According to DFT (PBEsol), RuMo$_2$ [P$\bar{3}$m1] has a density of states within about 0.2 eV of the Fermi level of 1.220 states/eV per atom.

At the AM05 level, Ge5Se6 [C2/m] (remark: doubtful: it includes the strain energy of another functional's geometry) shows a formation energy of -0.2 eV/atom.